When W3NbMo2Ru3Ni3 (No. 2) is calculated with HSE06, the mixing enthalpy with respect to Pmmm WMoRuNi and Pmmm WNbRuNi is -5.108 meV per atom.

We ran r2SCAN+rVV10 on W3Nb2MoRu3Ni3 (P-1) and found that its mixing enthalpy with respect to Pmmm WMoRuNi and Pmmm WNbRuNi is -4.662 meV per atom.